Calculated properties

| Crystal | Symmetry | Case | Functional | Remark | Result | experiment |
|---|---|---|---|---|---|---|
| V2PdAuNi8 | P-4m2 | - | PBEsol | - | near-Fermi-level density of states (DOS, window half-width ≈ 0.4 eV) 1.036 states/eV per atom | - |
| LiHfIrGe | F-43m | - | HSE06 | - | lowest zone-center optical phonon frequency (negative if imaginary) 167.7 cm-1 | - |
| CrB-type niobium monoboride | - | +0.75% (001) biaxial strain | r2SCAN | - | longest center-to-vertex distance in the B coordination polyhedron 1.876 Å; strain perpendicular to the (001) plane -0.396 % | - |
| C10H10Au2Cl2N2Se2 | P-1 | - | r²SCAN+rVV10 | - | cell volume per atom 13 Å³/atom | - |
| antiperovskite Ti3AlN | - | +3% biaxial strain in (111), no Poisson relaxation | PET-OMAD-S (machine-learned potential) | - | ΔE vs. the undeformed cell 24.25 meV per atom; average in-plane normal stress (+ tensile, − compressive) 8.993 GPa | - |
| TiIrCo4 | F-43m | under uniaxial strain of +1.2% in the [001] direction | PET-OMat-S (machine-learned potential) | - | ΔE vs. the undeformed cell 1.176 meV per atom; σ_uniaxial (tensile > 0) 2.528 GPa | - |
| C5H5ClIN | P21/m | under uniaxial strain of -1.5% in the [001] direction | r²SCANh | - | calculated energy gap 3.0 eV | - |
| rutile niobium(IV) oxide | P42/mnm | - | WC | - | calculated energy gap 0.0 eV | NbO2 (I41/a): band gap 0.88 eV |
| Ti2Ni2SiGe | P21/m | pressurized to 12 GPa | r2SCAN | - | cell length a 6.045 Å; length of lattice vector b 3.605 Å; unit cell dimension c 6.918 Å; density 6.913 g cm⁻³; nearest-neighbor distance averaged over all atoms 2.359 Å; shortest Ni nearest-neighbour distance 2.244 Å | - |
| Mg3HgS2Se2 | R3m | - | r2SCAN | - | density 4.079 g cm⁻³; nearest-neighbor distance averaged over all atoms 2.512 Å; cell length a 4.152 Å; unit cell dimension c 40.53 Å; average of the 4 shortest interatomic distances from the Mg site 2.533 Å | - |
| TiCoGe | P-62m | - | r2SCAN | doubtful: it relaxed to a cell whose proportions differ from the given one's by over 8% | ΔH_f -0.6 eV/atom | - |
| Rb3MnO4 | I-42m | - | HSE06 | - | cell volume per atom 21 Å³/atom | - |